{"formula": "KLaHfO₄", "sg": "#129", "xc": "mBJ", "remark": "doubtful", "directional harmonic mean hole mass ⟨1/m_h*⟩⁻¹ [m₀]": 7.418}
{"formula": "BaPbSn₂O₆", "sg": "#123", "case": "-0.8% biaxial strain in the (001) plane", "xc": "PBE", "remark": "doubtful", "directional harmonic mean hole mass ⟨1/m_h*⟩⁻¹ [m₀]": 1.458}
{"formula": "HfSiC₂", "sg": "#160", "xc": "PBEsol", "remark": "doubtful", "directional harmonic mean hole mass ⟨1/m_h*⟩⁻¹ [m₀]": 1.118}
{"formula": "InGaS₂", "case": "two-dimensional (2D) nanosheet, -2% biaxial strain in its plane", "xc": "PBEsol", "remark": "doubtful", "directional harmonic mean hole mass ⟨1/m_h*⟩⁻¹ [m₀]": 0.367}
{"formula": "Hf3ZrO8", "sg": "P-4m2", "case": "+1.6% biaxial strain in the (110) plane", "xc": "LDA", "remark": "doubtful", "directional harmonic mean hole mass ⟨1/m_h*⟩⁻¹ [m₀]": 1.143}
{"formula": "Mg2SnGeN4", "sg": "Pc", "case": "+1% biaxial strain in the (001) plane", "xc": "PBEsol", "directional harmonic mean hole mass ⟨1/m_h*⟩⁻¹ [m₀]": 0.487, "E_strain [meV/atom]": 1.826, "avg. in-plane stress (+ = tension) [GPa]": 2.415}
{"formula": "SiO2", "sg": "Fddd", "xc": "LDA", "directional harmonic mean hole mass ⟨1/m_h*⟩⁻¹ [m₀]": 2.205}
{"formula": "ZrS₂", "sg": "#14", "case": "-2.4% biaxial strain in the (001) plane", "xc": "GFN1-xTB (tight binding)", "directional harmonic mean hole mass ⟨1/m_h*⟩⁻¹ [m₀]": 0.780, "E_strain [meV/atom]": 8.094, "avg. in-plane stress (+ = tension) [GPa]": -2.558}
{"formula": "Ga₄TeSeS₂", "sg": "#156", "xc": "r2SCAN+rVV10", "directional harmonic mean hole mass ⟨1/m_h*⟩⁻¹ [m₀]": 0.268}
{"formula": "SnO₂", "sg": "#9", "xc": "vdW-DF-cx", "remark": "doubtful", "directional harmonic mean hole mass ⟨1/m_h*⟩⁻¹ [m₀]": 4.292}
{"formula": "CaPbZrTiO₆", "sg": "#38", "xc": "LDA", "remark": "doubtful", "directional harmonic mean hole mass ⟨1/m_h*⟩⁻¹ [m₀]": 4.850}
{"formula": "SnGe₂N₄", "sg": "#74", "case": "+1.5% biaxial strain in the (001) plane, other dimensions held", "xc": "LDA", "remark": "doubtful: the gap is so narrow that the bands may be inverted", "directional harmonic mean hole mass ⟨1/m_h*⟩⁻¹ [m₀]": 0.745}